Simulation summary

According to DFT (r2SCAN), SnSi₃Ge₄ in P3m1 has a density of states within about 0.2 eV of the Fermi level of 0.061 states/eV per atom.